{"formula": "Hf(NH3)Br4(ad) → Hf(HBr)(NH2)Br3(ad) on HfN(100) (Hf/N-terminated)", "xc": "RPBE//rev-vdW-DF2", "remark": "this method puts whole depositions too far uphill", "ΔE_rxn (species adsorbed separately) [eV]": 1.48}